r2SCAN+rVV10 predicts that NaF(100) on top of Ca2SnO4(010), fit 2 has an ideal work of separation of 1.05 J m⁻², a shortest interatomic distance across the interface of 2.09 Å and a dipole potential step across the interface of -1.76 eV.

r2SCAN+rVV10 predicts that C2/c V2Se9(110) on F-43m GaP(110) has an ideal work of separation of 0.618 J m⁻², a shortest interatomic distance across the interface of 2.26 Å and a dipole potential step across the interface of -0.337 eV.